## tetragonal HfO₂, yttrium on the hafnium site
DD-RSH-CAM results
remark: set by a bond between the host's own atoms, which hardly bind the guest; this method missed its lab check
(-/+) transition level above the valence band: 2.14 eV
(-/+) transition level below the conduction band: 5.21 eV

## substitutional vanadium on the silicon site in the vicinity of the polar-face 4H-SiC/SiO₂ interface, SiC side of interface 2 between C-face 4H-SiC(000-1) and SiO₂, depth 1.3 Å, site with bonds to 4 C
HSE06 results
remark: one site in one model; this method missed its lab check
51V isotropic hyperfine interaction at the main spin-bearing atom, charge state -2: -189.0 MHz

## Rh in Fm-3m, Re on Rh's site at the 1/2⟨110⟩ edge dislocation, Burgers vector 1/2⟨110⟩, line along ⟨112⟩, glide plane (111), one defect per 9.3 Å of line
r2SCAN on PBEsol geometries results
remark: this method missed its lab check in other metals
defect–dislocation binding energy, positive for attraction: 0.15 eV

## perovskite BaTiO3 with 2 Na for Ba and 1 O vacancy in 8 formula units, lowest arrangement found, stress-free, space group Pm, pseudocubic axes a ≤ b ≤ c
PBEsol on r2SCAN+rVV10 geometries results
remark: not checked against measurements
⟨Z*_aa⟩ of Ba: 2.69 e
mean barium dynamical effective charge along the b axis: 2.74 e
mean Born effective charge Z*_cc of Ba: 2.81 e
⟨Z*_aa⟩ of Na: 1.09 e
mean sodium dynamical effective charge along the b axis: 1.27 e
mean Born effective charge Z*_cc of Na: 1.14 e

## CH₂NH₂* dissociation to CH₂NH* + H* at the (111) surface of platinum
harmonic transition-state theory on r2SCAN+rVV10//rev-vdW-DF2 results
remark: the same calculation in rev-vdW-DF2 missed its lab check on barriers
log10(k_f/s⁻¹) at 200 °C: 0.9
log10(k_f/s⁻¹) at 300 °C: 3.0
log10(k_f/s⁻¹) at 400 °C: 4.5
log10 of the reverse rate coefficient in s⁻¹ per surface site at 300 °C, for unit coverages of the reacting species: 4.0

## reaction Ru(cymene)(chd)* → Ru(chd)* + cymene* on Ru(10-15) precovered with 5.9 NH per nm², 1.69 nm² cell, chd: 1,3-cyclohexadiene, cymene: p-cymene
harmonic transition-state theory on RPBE//rev-vdW-DF2 results
remark: the barrier may be far too high, as the path may not begin at the reactant's lowest pose; the layer rearranges into a higher form than its reference, and a lower one may exist; the search may have missed a lower arrangement of the layer; may be too fast, as any rise to the separated fragments isn't counted
log10 of the unblocked reaction probability per gas-surface encounter at 300 °C (no blocking by the layer): -29.0

## an O vacancy near the interface of Al2O3 on Ge(001), 6.0 Å into the amorphous Al2O3 from interface 1, the upper (001) face of Ge against Al2O3, total charge +1, reaction: H in the O vacancy → the vacancy + H on a nearby anion
HISS results
remark: one path at one site in one model; a route with other bond changes is lower; an end point may not be fully relaxed; more than one step, with one saddle converged; the path dips below its end; not checked against measurements
back-reaction barrier, E_b,rev: 0.53 eV

## TiAl₃ in I4/mmm, #139, free-standing 3.21 nm thick (001) film, D022-ordered, 15-monolayer slab, Al termination at both surfaces
r2SCAN results
relaxed interlayer spacing d_1,2 (layers numbered from the top): 2.044 Å
relaxed interlayer spacing d_2,3 (layers numbered from the top): 2.109 Å
relaxed interlayer spacing d_3,4 (layers numbered from the top): 2.144 Å

## a single Al adatom at a B step (with a triangular microfacet) of Re(0001)
transition-state theory on PBEsol with r2SCAN+rVV10's prefactor results
remark: the same calculation in r2SCAN+rVV10 missed its lab check on barriers
hopping rate per path for step descent at 25 °C: 27000 s⁻¹
hopping rate per path for step descent at 100 °C: 1.2e+06 s⁻¹
hopping rate per path for step descent at 250 °C: 9.1e+07 s⁻¹
hopping rate per path for step descent at 400 °C: 1e+09 s⁻¹

## Si, pair made of a substitutional gold atom and the vanadium interstitial, charge +2, spin 1, about C2v symmetry, nucleus: Si with 4 Si at 2.34 to 2.42 Å and 1 V at 2.47 Å, 2.47 Å from the atom with the most spin, mean of 2 alike
HSE06 results
Voronoi spin population of the atom: 0.016 electrons
integrated s spin density inside the atomic PAW sphere: -0.006 electrons
spin-up minus spin-down p occupation in the atom's PAW sphere: -0.018 electrons
d contribution to the site's PAW-sphere spin magnetisation: 0.012 electrons

## hydroxylated m-ZrO₂(-111) at a bridging OH coverage of 4.5 nm⁻², N atom (bonded to 2 C and Ti, and to Zr of the surface; N-C 1.47 Å, N-Ti 2.00 Å, N-surface Zr 2.44 Å) of intact adsorbed Ti(NMe2)4, adsorbate coverage of 0.75 per nm²
HSE06 ΔSCF on r2SCAN+rVV10 geometries results
remark: its lab check passed, but had no case like this; a bond of the surface opens
N 1s core ionization energy (relative to the vacuum level of the surface with no adsorbate, calibrated using one experimental peak): 402.97 eV

## Al₇BN₈ in Cm, #8, scandium on the aluminum site, ordered alloy, Wyckoff position 4b, coordinated by 4 N at an average distance of 1.90 Å
HSE06 results
remark: less sure for a partly filled d or f shell; the carriers may be the host's own; a charge may not be stable; the host's gap may be too narrow
(2-/-) double acceptor level above the valence band: 4.71 eV
(2-/-) double acceptor level below the conduction band: 0.34 eV

## amorphous In-Zn oxide (In:Zn = 1:5), O atom (neighbours Zn at 1.87 Å (which has 4 O), Zn at 1.89 Å (4 O), In at 2.02 Å (6 O); 2.35 Å from the defect) at an O vacancy holding two H (charge 0; as two H on metals; the missing O was bonded to 2 In and 2 Zn; nearest metals Zn at 2.1 Å, Zn at 2.1 Å, In at 2.2 Å, In at 2.8 Å and Zn at 3.2 Å)
r2SCAN results
remark: such values missed their lab check; a learned potential made the glass
¹⁷O quadrupolar coupling constant C_Q: 4.53 MHz
quadrupolar asymmetry parameter η_Q: 0.51

## antipolar orthorhombic Pbca Hf₀.₅Zr₀.₅O₂ with a gadolinium cation fraction of 12.5% and a compensating oxygen-vacancy concentration of 3.12% of O sites, Hf₁₄Zr₁₄Gd₄O₆₂ SQS supercell, one configuration, matched to the polar phase's (001) plane at -2% biaxial strain, own lowest-energy orientation
r2SCAN+rVV10 results
cell volume normalised by the number of cation sites: 34.08 Å³
σ_∥ (mean in-plane stress, tensile positive): -1.9 GPa

## CdTe, osmium on the cadmium site, N↑ − N↓ equivalent to 0 μB at q = +2 and 1 μB at q = +1
DD-r2SCAN + one-dimensional multiphonon theory with HSE06 coupling results
remark: such values missed their lab check badly, and real capture can be far faster
hole capture cross section by direct multiphonon emission at 300 K for the defect in charge state +1: 7.9e-17 cm²

## α-quartz SiO₂(10-10), vicinal silanol density 7.6 nm⁻², band of the O-H stretch of weakly hydrogen-bonded OH bonded to Si (3 modes per cell) at the reacting site before the step O-H* + HfCl4 → O-HfCl3* + HCl, simulation cell of 1.3 nm²
PBEsol results
remark: such values missed their lab check in r2SCAN+rVV10
intensity-weighted band center in the harmonic approximation: 3410 cm^-1

## (010) YF₃ with one additional YF₃ unit, reaction Y* + 3 F* → YF3(g) at the added Y atom (originally bonded to 6 F), cell area 1.66 nm²
RPBE//r2SCAN+rVV10 results
remark: not checked against measurements
energy change on desorption of the etch product: 1.92 eV

## bare W(110) surface, N atom (bonded to 3 H, and to W of the surface) of intact adsorbed NH3, adsorbate coverage of 0.88 per nm²
RPBE ΔSCF on r2SCAN+rVV10 geometries results
remark: not checked against measurements
N 1s BE shift from N with 3 bonded H neighbors in NH₃ vapor (WF of the adsorbate-free surface added): -0.66 eV

## gadolinium-doped wurtzite GaN (33.3% of cation sites), uniform switching path through layered-hexagonal, (0001) film, ε_biax = -2%, one quasirandom Ga₃₂Gd₁₆N₄₈ cell
HSE06 on r2SCAN+rVV10 geometries results
remark: not checked against measurements
ΔE_sw (switching barrier): 399.4 meV per formula unit

## bixbyite In₂O₃ in Ia-3, #206, molybdenum–oxygen defect pair (Mo_In–Oᵢ), charge 0, spin 1/2, on the In site with 6 O at a mean 2.19 Å, about C1 symmetry, nucleus: Mo with 7 O at 1.80 to 2.38 Å, part of the defect and with the most spin
HSE06 results
remark: transition-metal guests' couplings missed their lab check; the orbital term is left out, and may be large
⁹⁵Mo Fermi contact coupling: 93.7 MHz
molybdenum-95 axial hyperfine coupling b (A∥ = a + 2b): 35.0 MHz

## h-BN, nitrogen–oxygen defect pair (N_B–O_N), +1 charge state, lattice parameters fixed at experimental values
r2SCAN results
mean Bader charge on 2 N atoms at 3.2 Å from the defect centre: -2.22 e
mean Bader charge on 2 B atoms at 3.3 Å from the defect centre: 2.21 e
net Bader charge of one boron atom located 3.4 Å from the centre of the defect: 2.23 e
net Bader charge of one boron atom located 3.6 Å from the centre of the defect: 2.22 e

## the third intermediate in the aqueous cleavage of the B-N bond of B(NH2)(OH)-NHB(NH2)2 (a cluster model of boron nitride) by water (helped by H3PO4), 3 further explicit waters, etchant at 1 mol/L, associative path; at this point: adduct
B3LYP-D4/C-PCM results
d(B–N) for the bond to the leaving group: 1.630 Å

## the transition state of the gas-phase protolysis AlH(CH3)2 + (CH3)2NNH2 → AlH(CH3N(CH3)NH)(CH3) + CH4, singlet path
ωB97X-D3(BJ) results
r(Al–C) for the bond being broken: 2.16 Å
Mayer bond order of the breaking Al–C bond: 0.59
r(H–N) for the bond being broken: 1.34 Å
Mayer bond order of the breaking H–N bond: 0.37
d(Al–N) of the forming bond: 1.93 Å
Mayer bond order between the bond-forming Al and N atoms: 0.67

## bare Mo(110) surface, surface Mo atom (bonded to H and 10 Mo; level with the adsorbate-free surface's top heavy atom; one of 4 alike) beside reacted SiH3(NEt2) (split into C4H11NSi (on Mo) and 2 × H (on Mo)), adsorbate coverage of 0.89 per nm²
r2SCAN ΔSCF on r2SCAN+rVV10 geometries results
remark: its lab check passed, but had no case like this; other products may be lower
BE(Mo 3d5/2) relative to the Fermi edge with single-line experimental calibration: 227.70 eV
Mo 3d5/2 core-level shift with respect to the substrate line: -0.19 eV
Mo 3d5/2 XPS shift due to initial-state effects, measured from the substrate's own peak: -0.04 eV
Mo 3d5/2 XPS shift due to final-state effects, measured from the substrate's own peak: -0.15 eV

## 4H-SiC, sulfur–vacancy defect pair (S_C–V_Si), 4H polytype, charge 0, spin 1, on the hexagonal site of C and the hexagonal site of Si, about Cs symmetry, nucleus: C with 4 Si at 1.88 to 1.90 Å, 2.95 Å from the atom with the most spin, mean of 2 alike
r2SCAN on HSE06 geometries results
remark: in a test radical the isotropic part was over 25% off the all-electron value
isotropic ¹³C hyperfine coupling constant: 8.78 MHz
dipolar ¹³C hyperfine coupling constant T (A∥ = a_iso + 2T): 2.51 MHz

## corundum (Al₂O₃), gallium–hafnium defect pair (Ga_Al–Hf_Al), minimum-energy configuration at every charge state
DD-r2SCAN results
remark: not checked against measurements
lowest diagonal component of the elastic dipole tensor in its principal axes, for charge state -1 and a Fermi level at the valence band edge (positive if it swells the crystal): 24.6 eV
elastic dipole tensor, middle principal component, q = -1, E_F at VBM, positive if the defect expands the lattice: 43.5 eV
most positive principal value of the elastic dipole tensor for charge state -1, Fermi level pinned at the VBM (positive for an expansive defect): 43.5 eV

## amorphous In-Ga-Zn oxide (In:Ga:Zn = 1:1:2), Ga atom (bonded to 4 O; 2.13 Å from the defect) at an O vacancy (charge 0; the missing O was bonded to 2 Ga and 1 Zn; nearest metals Zn at 1.5 Å, Ga at 1.8 Å, Ga at 2.1 Å, Zn at 3.1 Å and Zn at 3.3 Å)
r2SCAN results
remark: such values missed their lab check; a learned potential made the glass; includes a lasting rearrangement of the glass
NQCC C_Q for Ga-71: 17.6 MHz
quadrupolar asymmetry parameter η_Q: 0.43

## NH₃* + Br* → NH₂* + HBr* step on Sc/Si-terminated ScSi(010) in the c < a < b axis setting
optB88-vdW//rev-vdW-DF2 results
remark: the same calculation in rev-vdW-DF2 missed its lab check; a lower minimum lies just before the saddle
activation barrier with respect to the separately adsorbed reactants: 2.51 eV

## a single Pt adatom on graphene under 1.5% of biaxial tension
PBEsol results
remark: the same calculation in r2SCAN+rVV10 missed its lab check on barriers
activation energy for adatom hopping along the easiest direction: 0.155 eV

## gaseous TiCl3(dmae), name: trichloro(2-dimethylaminoethoxo)titanium
ωB97M-V//ωB97X-D3(BJ) results
remark: not checked against measurements; far from the other functionals
anion vertical detachment energy: 2.83 eV

## CdTe (F-43m) with P on 6.25% of the Te sites (9.0×10²⁰ cm⁻³), periodic array of neutral dopants, at the undoped r2SCAN+rVV10 lattice, no spin-orbit coupling
HSE06 on r2SCAN geometries results
remark: not checked against measurements
E_V − E_F: 0.196 eV
ε_c − ε_F: 1.660 eV

## oxygen vacancy (V_O) in amorphous indium zinc oxide with In:Zn = 1:2, model 5 (156 atoms/cell)
r2SCAN + transition-state theory results
remark: a learned potential made the glass; not checked against measurements; corrected for the glass's own relaxation
log10 D (cm²/s) at 200 °C, E_F at the CBM, with trapping in charge state 0: -13.8
log10 D (cm²/s) at 400 °C, E_F at the CBM, with trapping in charge state 0: -9.9